{"compound": "Cr3AlN2", "space_group": "#194", "system": "lattice parameters set to Ti3AlN2 values", "method": "r²SCAN", "elastic constant C13 [GPa]": -3.18, "elastic constant C33 [GPa]": 209.6, "elastic constant C44 [GPa]": 89.93, "largest spin moment on one atom [μB]": 2.706, "Poisson's ratio (Hill average)": 0.056, "longitudinal speed of sound in a polycrystal [km/s]": 6.695}